Simulation summary

| Crystal | Case | Theory | Remark | Average nearest-neighbour bond length in cation plane 1 counted inwards from the surface (mean of upper and lower faces) [Å] | Average nearest-neighbour bond length in cation plane 2 counted inwards from the surface (mean of upper and lower faces) [Å] | Average nearest-neighbour bond length in cation plane 3 counted inwards from the surface (mean of upper and lower faces) [Å] | Average nearest-neighbour bond length in cation plane 4 counted inwards from the surface (mean of upper and lower faces) [Å] | Average nearest-neighbour bond length in cation plane 5 counted inwards from the surface (mean of upper and lower faces) [Å] |
|---|---|---|---|---|---|---|---|---|
| free-standing θ-Al2O3(010) slab (C2/m) with 10 cation layers | planes indexed using lattice constants 11.8, 2.9, 5.6 Å, after adsorption of 6 H2O on each face of the 64 Å² cell | r²SCAN+rVV10 | not checked against measurements | 1.842 | 1.843 | 1.851 | 1.849 | 1.850 |